Computed values

According to r2SCAN+rVV10, a rock-salt MgO supercell with 2 of its 16 Mg atoms replaced by Be ((001) epilayer with -2% biaxial strain, single SQS realization, P1 symmetry, pseudocubic lattice constants a ≤ b) (remark: not checked against measurements; includes local shifts around the defects) has an average polar displacement of Mg along a of 0.020 angstrom, a mean Mg polar displacement along the b axis of 0.007 angstrom, an avg. Mg polar shift ∥ c of 0.033 angstrom and an ionic polarization P_ion (nominal charges) of 19.2 μC/cm².